Computed values

With r2SCAN, we obtain for Ag2 Al1 In1 Te4 (110) in I-4 (remark: perhaps lowered by a distortion) a surface energy per unit area of 0.47 J/m².
Calculations on Cl1 I5 Zn2 (10-1) in P21/m with r2SCAN yield a surface energy per unit area of 0.13 J/m².
With r2SCAN, we obtain for the (10-11) surface of SnGe2O6 in P-31m a surface energy per unit area of 1.33 J/m².
With r2SCAN, we obtain for Cu1 Mn1 S2 (001) in I-42d a surface energy per unit area of 0.88 J/m².
Calculations on Al10 F36 Mg1 Ni1 Tl2 (010) in P-1 with r2SCAN yield a surface energy per unit area of 0.73 J/m².
With r2SCAN, we obtain for S5 Zr4 (001) in C2/m a surface energy per unit area of 0.53 J/m².
With r2SCAN, we obtain for Ni3 Rh8 (11-2) in C2/m a surface energy per unit area of 2.44 J/m².
With r2SCAN, we obtain for Ca3 Mg5 Zn10 (20-1) in Cc a surface energy per unit area of 0.97 J/m².
With r2SCAN, we obtain for Cu2 Si2 Y1 (112) in I4/mmm a surface energy per unit area of 1.54 J/m².
With r²SCAN+U+rVV10, we obtain for Cu1 La3 O6 (012) in P2/m a surface energy per unit area of 1.18 J/m².
Calculations on Mn3 Ni2 Zn1 (11-2) in C2/m with r2SCAN yield a surface energy per unit area of 1.77 J/m².
With r2SCAN, we obtain for Au2 Ba1 Cu6 Te3 (103) in P4mm a surface energy per unit area of 0.41 J/m².